First-principles data

crystal & theory & remark & result \\
\hline
In(001)/BaS(100) junction, lattice match 2 & r2SCAN+rVV10 & this method failed a lab check: work of separation & work of separation 0.554 J/m² \\
Fm-3m NaCl(100) on I41/amd ScVO4(101) & r2SCAN+rVV10 & - & work of separation 0.470 J/m²; shortest distance across 2.33 Å; interface dipole -0.0200 eV \\